First-principles data

compound	system	theory	remark	trap level E_t − E_v (2+/+) [eV]	trap level E_t − E_v (+/0) [eV]
interstitial Mg atom in a-SiOₓ (x = 1.5)	most stable site in each amorphous cell, cell-averaged	PBEsol on r²SCAN geometries	not checked against measurements; the glass is a bond-switching model	0.99	1.14